DFT results

* Ge–O bond breaking by HBr(aq) in the oxide of SiGe modeled as a Ge(OH)3-OSiH3 cluster, 3 additional explicit water molecules, 1 M preassociated etchant, associative pathway: ωB97M-V/C-PCM//B3LYP-D4 (remark: this method missed its lab check; in ωB97M-V/SMD it lies below a neighboring minimum, so is no barrier from that side) relative Gibbs free energy of TS1 (Ge-Br bond forming and 2 H transfers, 25 °C, separated reactants set to zero) 33.6 kJ/mol
* Si-O bond-breaking step in wet etching of low-k SiCOH (modeled by the Si(CH3)(OH)2-OSi(OH)3 cluster) by HF in water, 3 additional explicit water molecules, 1 M etchant, associative mechanism: PBE0-D3(BJ)/SMD//B3LYP-D4 (remark: this method missed its lab check) Gibbs free energy of association of the separated reactants into the reactant complex at 25 °C 9.4 kJ/mol, first transition-state free energy referenced to the reactants at infinite separation (silicon–fluorine bond formation, 25 °C) 71.7 kJ/mol, Gibbs free energy of the intermediate (adduct) relative to the separated reactants at 25 °C 52.7 kJ/mol, free-energy change from the separated reactants to the second transition state (Si–O bond scission accompanied by hydrogen transfer) at 25 °C 54.9 kJ/mol, Gibbs free energy change from the separated reactants to the product complex at 25 °C 5.5 kJ/mol
* single Pb atom on freestanding pristine monolayer 1T-HfSe2, adatom binding site, substrate supercell of 48 atoms: HSE06+rVV10 on r2SCAN+rVV10 geometries (remark: the spin state depends on the k-mesh) E_HOMO − E_vac (atom side) -4.46 eV, ε_LUMO relative to E_vac on the atom's side -4.23 eV
* adsorbate-free Cu(111), band of the Cu-S stretch of S bonded to C and two Cu (mixed with the skeletal bend at S bonded to C and two Cu; skeletal bend at CH2 bonded to C and S; one mode per cell) at the reacting site after the step EtSH → SEt* + H* (EtSH dissociates at a bond to H), cell area 0.9 nm²: rev-vdW-DF2 (remark: such values missed their lab check in r2SCAN+rVV10; the product may have lower forms) harmonic vibrational frequency 339 cm⁻¹